r2SCAN predicts that an In atom (bonded to 6 O; to 5 O without the defect; 3.71 Å from the defect) at an O vacancy holding two H (charge 0; as two H on metals; the missing O was bonded to 2 In and 1 Ga; nearest metals Ga at 1.9 Å, In at 2.0 Å, In at 2.1 Å, In at 3.4 Å and In at 3.8 Å) in a-InGaO (In:Ga = 2:1) (remark: not checked against measurements; a learned potential made the glass; the structure isn't a minimum in HSE06; includes a lasting rearrangement of the glass; with the core hole its sign may differ) has an initial-state In 1s binding-energy shift (relative to its element's mean in the defect-free film) of -0.02 eV and an initial-state In 1s binding-energy shift (relative to the same atom without the defect) of -0.07 eV.